Computed values

With PET-OMat-S (machine-learned potential), we obtain for Ti$_4$C$_2$GeSn (P$\bar{6}$m2) a single-crystal elastic constant C44 of 105.6 GPa, a VRH Poisson's ratio of 0.222, a longitudinal sound velocity v$_l$ (polycrystalline) of 6.764 km/s, a transverse wave speed c$_T$ in a polycrystalline solid of 4.045 km/s and a Debye temperature (elastic) of 549.8 K.